First-principles data

With EAM (force field), we obtain for Au$_{2}$Cu (0001) (P$\bar{3}$m1) (13.2 Å film) a surface formation energy of 1.01 J/m².
With DFT-PBEsol, we obtain for the (11-20) surface of BeZn3S3Se (P3m1) (3.7 Å film) a surface formation energy of 0.34 J/m².
Calculations on the (100) surface of Ru2GeSi (P21) (4.8 Å film) with DFT-PBE (remark: doubtful: it includes the strain energy of another functional's geometry) yield a surface formation energy of 1.70 J/m².
With DFT-PBEsol, we obtain for CoAg (11$\bar{2}$0) (P$\bar{6}$m2) (6.7 Å film) a surface formation energy of 1.29 J/m².
Calculations on orthorhombic cadmium orthostannate (010) (5.0 Å film) with DFT (LDA) (remark: doubtful: it includes the strain energy of another functional's geometry) yield a surface formation energy of 1.10 J/m².
Calculations on the (010) surface of NbW (Cmme) (4.6 Å film) with DFT-PBEsol (remark: doubtful: it includes the strain energy of another functional's geometry) yield a surface formation energy of 3.09 J/m².
Calculations on WMn (010) (Cmmm) (6.4 Å film) with DFT-PBEsol yield a surface formation energy of 3.19 J/m².
With PBE+D3(BJ), we obtain for AuAg (010) (Pmmn) (6.1 Å film) (remark: doubtful: it includes the strain energy of another functional's geometry) a surface formation energy of 1.52 J/m².
With MACE-MPA-0 (machine-learned potential), we obtain for Li$_{2}$TaNbO$_{6}$ (010) (Amm2) (13.1 Å film) a surface formation energy of 0.29 J/m².
With SevenNet-l3i5+D3(BJ) (machine-learned potential), we obtain for scandium(III) oxide (11$\bar{2}$0) (R3m) (5.1 Å film) a surface formation energy of 1.29 J/m².
Calculations on the (010) surface of TaMo4 (Fmmm) (8.9 Å film) with EAM (force field) yield a surface formation energy of 2.14 J/m².
Calculations on cubic gallium antimonide (110) (6.5 Å film) with DFT-PBEsol yield a surface formation energy of 0.59 J/m².
Calculations on the (11-20) surface of 9R-ZnS (R3m) (7.5 Å film) with DFT-PBE (remark: doubtful: it includes the strain energy of another functional's geometry) yield a surface formation energy of 0.37 J/m².
Calculations on anti-CdI2-type dititanium oxide (10$\bar{1}$0) (7.7 Å film) with DFT-PBE yield a surface formation energy of 2.59 J/m².
Calculations on theta-aluminium oxide (001) (16.4 Å film) with rigid-ion Morse (force field) yield a surface formation energy of 2.47 J/m². Measurements on Al2O3 (phase not stated) find a mean surface energy of 0.9 J/m².
Calculations on zinc blende cadmium selenide (110) (F$\bar{4}$3m) (8.8 Å film) with SevenNet-l3i5 (machine-learned potential) yield a surface formation energy of 0.27 J/m².